Simulation summary

| compound | symmetry | system | method | remark | result |
|---|---|---|---|---|---|
| alpha-Al2O3 | - | vacancy-Hf pair (V_Al–Hf_Al), charge +1, spin 3/2, about C1 symmetry, nucleus: O with 4 Al at 1.85 to 2.09 Å, 2.31 Å from the atom with the most spin | HSE06 | the ground state is unsure | a_iso(¹⁷O) -10.8 MHz; ¹⁷O dipolar hyperfine coupling T (A∥ = a_iso + 2T) -7.81 MHz; CQ(¹⁷O) 3.41 MHz; quadrupolar asymmetry parameter ηQ 0.73; spin-up minus spin-down electron count in the atom's Voronoi cell 0.134 electrons; s-orbital spin population in the atom's PAW sphere 0.005 electrons |
| MgO | - | Sc-Li pair (Sc_Mg–Li_Mg), charge +1, spin 1/2, about Cs symmetry, nucleus: O with 6 Mg at 2.08 to 2.13 Å, 2.94 Å from the atom with the most spin, mean of 2 alike | DD-PBE0 on HSE06 geometries | HSE06, which gave the structure, may spread the hole too far | a_iso(¹⁷O) -1.78 MHz; ¹⁷O dipolar hyperfine coupling T (A∥ = a_iso + 2T) -4.40 MHz; CQ(¹⁷O) -0.68 MHz; spin-up minus spin-down electron count in the atom's Voronoi cell 0.023 electrons |
| alpha-quartz SiO2 | P3221, no. 154 | Zr-Ge pair (Zr_Si–Ge_Si), charge -1, spin 1/2, about C1 symmetry, nucleus: O with 1 Ge at 1.80 Å and 1 Zr at 1.92 Å, 1.8 Å from the atom with the most spin | DD-PBE0 on HSE06 geometries | a lower, rearranged state exists | a_iso(¹⁷O) -10.5 MHz; ¹⁷O dipolar hyperfine coupling T (A∥ = a_iso + 2T) -4.11 MHz; CQ(¹⁷O) -3.70 MHz; spin-up minus spin-down electron count in the atom's Voronoi cell 0.022 electrons |
| m-HfO2 | - | vacancy-W pair (V_Hf–W_Hf), charge -1, spin 1/2, about C1 symmetry, nucleus: O with 4 Hf at 2.12 to 2.25 Å, 2.74 Å from the atom with the most spin | DD-PBE0 on HSE06 geometries | this charge is never the stable one | a_iso(¹⁷O) -3.84 MHz; ¹⁷O dipolar hyperfine coupling T (A∥ = a_iso + 2T) -3.33 MHz; CQ(¹⁷O) -0.59 MHz; spin-up minus spin-down electron count in the atom's Voronoi cell 0.017 electrons |